- trigonal NaInHfF6 in P312, trigonal, (10-10) biaxial strain, ε = +1%: HSE06 (remark: doubtful) average electron effective mass 0.73 m0
- orthorhombic MgNiO2 in Pmmm, orthorhombic: LDA+U average electron effective mass 1.19 m0
- trigonal YGaN2 in P-3m1, trigonal: r²SCAN average electron effective mass 0.28 m0
- fergusonite yttrium orthoniobate in C2/c, monoclinic, shear strain of +2.25% between the [100] and [010] directions: LDA average electron effective mass 1.22 m0
- trigonal Mg5ZnSe3Te3 in P3m1, trigonal, (11-20) biaxial strain, ε = +0.75%: HSE06 average electron effective mass 0.19 m0
- Na3NbS2Se2 in Cmm2: PBEsol average electron effective mass 2.27 m0
- monoclinic Cu2InAlO4 in P2/m, monoclinic, (100) biaxial strain, ε = -0.5%: r²SCAN+D4 average electron effective mass 0.57 m0
- rhombohedral Ga3Al5PAs7 in R3m, rhombohedral, under 1.5 GPa: PBEsol+D3 average electron effective mass 0.33 m0